Computed values

Lu2YAlO6 (space group R-3)
functional: LC-ωPBE
computed direct gap Eg,dir: 11.14 eV

Y3Ag2Ga (space group P4/mmm)
functional: r2SCAN+D3(BJ)
electronic density of states near the Fermi level (within about 0.2 eV): 0.547 states/eV per atom

La2IrPd (space group Amm2)
functional: HISS
electronic density of states near the Fermi level (within about 0.2 eV): 0.492 states/eV per atom
average Fermi velocity: 5.619 10⁵ m/s

Pd3Zn (space group Pm-3m), -0.75% biaxial strain in the (001) plane
functional: HSE06
electronic density of states near the Fermi level (within about 0.2 eV): 0.755 states/eV per atom
average Fermi velocity: 4.480 10⁵ m/s
elastic strain energy: -0.434 meV atom⁻¹
average of the two in-plane principal stresses (tension taken as positive): 0.624 GPa

CdZn3Se3Te (space group Pmm2, no. 25), +2.4% uniaxial strain along [010]
functional: LDA
cell volume per atom: 25 Å³/atom

Pb2SnSTe2 (space group P3m1), +1.6% biaxial strain in the (0001) plane
functional: r²SCAN
remark: doubtful
longest Te bond length in the first coordination shell: 3.351 angstrom

ScCoIr2B2 (space group Cccm, no. 66), -1% biaxial strain in the (010) plane
functional: BLYP
electronic density of states near the Fermi level (within about 0.4 eV): 0.468 states/eV per atom

YNbP2 (space group R-3m, no. 166)
functional: PBEsol
Debye temperature from elastic constants: 471.4 K